Simulation summary

PET-OMat-S (machine-learned potential) gives Y3GeC (Pm-3m) a volume of 22.3 Å³/atom.
PBEsol predicts that Ti2CuPd5 (I4/mmm, #139) has a formation energy of -0.54 eV/atom.
rVV10 gives GeSeS (P2/m, #10) a formation energy of -0.18 eV/atom.
HSE06 gives SrCa3Au4Sb4 (Fmm2) a computed band gap of 0.00 eV.